Simulation summary

1. Na3Al2(PO4)2F3 in Cmc21: DFT (r2SCAN) effective mass of electrons 0.54 m_e
2. Hf2TiRh9 in P4/mmm: DFT (r2SCAN) L* 82, CIE a* -2, CIE b* 6, CIE 1976 a,b chroma 6
3. C6H2ClN3O6 in P21/c: r²SCAN+rVV10 formation energy -0.09 eV per atom
4. potassium nitrite (KNO2) in Cm: DFT (r2SCAN) mean atoms-in-molecules (AIM) basin volume for K 20.7 Å^3, mean atoms-in-molecules (AIM) basin volume for N 13.6 Å^3, mean atoms-in-molecules (AIM) basin volume for O 18.0 Å^3
5. La6SbAs2Te3 in C2/m: r²SCAN+rVV10 bulk resistivity times mean free path along the axis where the product is largest 37.0 ×10⁻¹⁶ Ω m²
6. YPdF6 in P-1: DFT (r2SCAN) pressure derivative of the band gap 31.3 meV/GPa, computed ∂E_g/∂(ln V) -0.44 eV, computed slope of the minimum direct gap vs. ln(V/V_0) -0.38 eV, log-log slope of magnetic moment versus volume -0.03, K 14.2 GPa
7. MgTaCoIr in F-43m: DFT (r2SCAN) formation energy -0.45 eV per atom
8. YbRh3C in Pm-3m: DFT (r2SCAN) plasma energy ħω_p 2.27 eV, √⟨v_F²⟩ 1.27 ×10⁵ m/s, product of resistivity and mean free path 16.4 ×10⁻¹⁶ Ω m²
9. ZrPdCu in I4mm: DFT (r2SCAN) Zr 4d orbital occupancy per atom 3.1, barycentre of the filled part of the Zr 4d band referenced to the Fermi energy -2.67 eV, Pd 4d orbital occupancy per atom 9.2, barycentre of the filled part of the Pd 4d band referenced to the Fermi energy -3.69 eV, Cu 3d orbital occupancy per atom 9.7, barycentre of the filled part of the Cu 3d band referenced to the Fermi energy -3.30 eV
10. KTlZrS3 in P21/m: r²SCAN+rVV10 formation energy -1.46 eV per atom
11. Cu6OF11 in P1: r²SCAN shifted to the HSE06 gap long-wavelength refractive index 2.00, electronic part of the relative permittivity (ε_el) 3.99, index of refraction n for 589 nm light 2.45, birefringence Δn at long wavelengths 0.273, 589 nm birefringence 0.578, direct absorption edge (α = 1 μm⁻¹) 2.19 eV
12. Ba2UCd2As4 in C2/m: r²SCAN+rVV10 barycentre of the filled part of the Cd 4d band referenced to the Fermi energy -9.26 eV, As 4s orbital occupancy per atom 1.7, barycentre of the filled part of the As 4s band referenced to the Fermi energy -10.57 eV, As 4p orbital occupancy per atom 4.3, barycentre of the filled part of the As 4p band referenced to the Fermi energy -2.40 eV
13. Ba2Mg3In2 in C2/m: DFT (r2SCAN) G-modulus 16.3 GPa, Young's modulus 40.9 GPa, ν 0.26, theoretical density 4.18 g/cm^3, K 27.5 GPa, universal anisotropy 0.56
14. Sr3As2O in Pbam: r²SCAN+rVV10 hole effective mass along the b axis 0.36 m_e, m_h* along a 0.71 m_e, effective hole mass along the crystallographic c axis 2.9 m_e
15. C13H22N2O in P-1: r²SCAN+rVV10 bulk modulus divided by modulus of rigidity 1.65, longitudinal wave velocity 4.09 km s⁻¹, shear sound velocity 2.37 km s⁻¹, average elastic wave velocity v_m 2.63 km s⁻¹, θ_Debye 398 K, minimum lattice thermal conductivity κ_min 1.3 W/(m K)
16. HfZrSb in I4/mmm: DFT (r2SCAN) optical reflectivity R at 450 nm 41 %, optical reflectivity R at 550 nm 46 %, optical reflectivity R at 633 nm 56 %, optical reflectivity R at 650 nm 57 %
17. FeO(O2)(SO4) in P-1: r²SCAN+rVV10 main component V_zz of the EFG tensor at S -5.13 ×10²¹ V/m², EFG asymmetry parameter η at the S site 0.24, magnitude of the S quadrupole coupling constant 8.61 MHz, highest nuclear quadrupole resonance frequency of sulfur 4.35 MHz
18. CaMg2Sn2 in P4/nmm: DFT (r2SCAN) computed band gap with SOC 0.00 eV
19. K4HfS4 in P-1: r²SCAN+rVV10 K 3p orbital occupancy per atom 6.0, band center ε_3p − E_VBM of occupied K states -12.71 eV, Hf 5d orbital occupancy per atom 2.7, S 3p orbital occupancy per atom 5.0, band center ε_3p − E_VBM of occupied S states -0.96 eV
20. Heusler Co2MnGa in Fm-3m: DFT (r2SCAN) mean atoms-in-molecules (AIM) basin volume for Co 12.0 Å^3, mean atoms-in-molecules (AIM) basin volume for Mn 10.3 Å^3, mean atoms-in-molecules (AIM) basin volume for Ga 11.6 Å^3
21. Ti3TeS8 in R-3m: r²SCAN+rVV10 shifted to the HSE06 gap computed onset energy in excess of the band gap E_g 0.41 eV, direct absorption edge (α = 10 μm⁻¹) 1.64 eV, α at 589 nm (direct transitions only) 49 per μm, ideal solar cell efficiency for a 0.5 μm thick absorber with direct absorption only 21.0 %
22. Sr4HfTi3O12 in Cmmm: r²SCAN shifted to the HSE06 gap direct absorption edge (α = 1 μm⁻¹) 3.94 eV, computed onset energy in excess of the band gap E_g 0.54 eV, direct absorption edge (α = 10 μm⁻¹) 4.32 eV, α at 589 nm (direct transitions only) 0.00 per μm, ideal solar cell efficiency for a 0.5 μm thick absorber with direct absorption only 0.2 %
23. MnGa in C2/m: DFT (r2SCAN) elastic modulus c46 -4.8 GPa
24. C8H2O3Br2 in P-1: r²SCAN+rVV10 energy offset between the first and second valence bands 0.26 eV